| Crystal | Space group | System | experimental value | Theory | Remark | Result |
|---|---|---|---|---|---|---|
| Na2O2Pd | Cmc21 | - | - | DFT (PBEsol) | - | mean electronic relative permittivity 4.517; long-wavelength refractive index (mean over directions) 2.125 |
| AsIr2SbSe2 | P21 | - | - | DFT-LDA | - | mean electronic relative permittivity 18.30; long-wavelength refractive index (mean over directions) 4.278 |
| ordered ZnS0.4Te0.6 | Imm2 | - | - | DFT (PBEsol) | doubtful | mean electronic relative permittivity 8.154; mean lattice thermal conductivity at 300 K 8.085 W/(m K); mean lattice thermal conductivity at 300 K with a single isotope of each element 8.320 W/(m K); long-wavelength refractive index (mean over directions) 2.856 |
| CsKLi4Rb2Te4 | I4mm | - | - | DFT (PBEsol) | - | mean electronic relative permittivity 4.671; long-wavelength refractive index (mean over directions) 2.161; birefringence (extraordinary less ordinary index) -0.088 |
| BaPo (barium polonide) | Fm-3m | - | - | r²SCAN+D4 | - | mean electronic relative permittivity 6.054; long-wavelength refractive index (mean over directions) 2.460; birefringence (extraordinary less ordinary index) 0.000 |
| AtSY | P21/m | in the BiSAt lattice | - | HLE16 | - | mean electronic relative permittivity 3.860; long-wavelength refractive index (mean over directions) 1.965 |
| CdMg3S3Te | R3m | - | - | DFT (PBEsol) | - | mean electronic relative permittivity 5.114; long-wavelength refractive index (mean over directions) 2.261; birefringence (extraordinary less ordinary index) 0.028 |
| NaSe (sodium diselenide) | P-1 | - | - | DFT (PBEsol) | doubtful: two programs disagree under PBEsol | mean electronic relative permittivity 8.155; long-wavelength refractive index (mean over directions) 2.856 |
| CdMg2O3 | P3m1 | - | - | r2SCAN meta-GGA | - | mean electronic relative permittivity 3.556; long-wavelength refractive index (mean over directions) 1.886 |
| Ba2O6SnZr | Fm-3m | - | - | DFT (PBEsol) | - | mean electronic relative permittivity 4.681; long-wavelength refractive index (mean over directions) 2.164; birefringence (extraordinary less ordinary index) 0.000 |
| C2NaSe2 | C2/m | - | - | DFT (PBEsol) | doubtful | mean electronic relative permittivity 6.738; long-wavelength refractive index (mean over directions) 2.596 |
| HfS4Si | I41/amd | - | - | DFT (PBEsol) | - | mean electronic relative permittivity 8.806; long-wavelength refractive index (mean over directions) 2.967; birefringence (extraordinary less ordinary index) 0.272 |
| BaMgO8S2 | R-3 | biaxially strained by +2.4% in the (10-10) plane, cell otherwise fixed | - | r²SCAN+D3(BJ)-ATM | - | mean electronic relative permittivity 2.575; long-wavelength refractive index (mean over directions) 1.605 |
| Ba2Br2O2Zn | C2/m | - | - | DFT (PBEsol) | - | mean electronic relative permittivity 3.919; long-wavelength refractive index (mean over directions) 1.980 |
| Cu3PS4 (copper thiophosphate) | Pmn21 | biaxially strained by +1.6% in the (001) plane, cell otherwise fixed | - | DFT (PBEsol) | doubtful | mean electronic relative permittivity 10.35; long-wavelength refractive index (mean over directions) 3.217 |
| C2LiS2 | C2/m | - | - | DFT (PBEsol) | doubtful | mean electronic relative permittivity 5.891; long-wavelength refractive index (mean over directions) 2.427 |
| Rb2CsIrCl6 | I4/m | - | - | r2SCAN meta-GGA | - | mean electronic relative permittivity 2.792; long-wavelength refractive index (mean over directions) 1.671; birefringence (extraordinary less ordinary index) 0.011 |
| Ag3BiK3P | R3m | - | - | DFT (PBEsol) | doubtful | mean electronic relative permittivity 9.004; long-wavelength refractive index (mean over directions) 3.001 |
| MgO (magnesium oxide) | P3m1 | shear strain of +1.2% between the [1-100] and [11-20] directions | unstrained MgO (NaCl type, Fm-3m): electronic permittivity 3; unstrained MgO (periclase, Fm-3m): refractive index 1.73 (single crystal, visible) | r²SCAN+D4 | - | mean electronic relative permittivity 2.831; long-wavelength refractive index (mean over directions) 1.683 |
| H2PdSr | R-3m | - | - | DFT (PBEsol) | doubtful | mean electronic relative permittivity 10.51; long-wavelength refractive index (mean over directions) 3.242 |
| CuF6GaNa2 | C2/m | - | - | DFT (PBEsol) | - | mean electronic relative permittivity 2.182; long-wavelength refractive index (mean over directions) 1.477; lowest optical phonon at the zone centre (negative if imaginary) 18.28 cm⁻¹ |
| Ba3Lu4O9 | R32 | -2% biaxial strain in the (0001) plane | - | r2SCAN meta-GGA | - | mean electronic relative permittivity 4.067; long-wavelength refractive index (mean over directions) 2.017; birefringence (extraordinary less ordinary index) 0.061 |
| ZnZrF6 (zinc hexafluorozirconate) | R-3 | uniaxially strained by -1.6% along [0001] | - | DFT (PBEsol) | - | mean electronic relative permittivity 2.234; long-wavelength refractive index (mean over directions) 1.495; birefringence (extraordinary less ordinary index) -0.007 |
| CsTlTaSI5 | Imm2 | - | - | DFT (PBEsol) | doubtful | mean electronic relative permittivity 5.768; long-wavelength refractive index (mean over directions) 2.402 |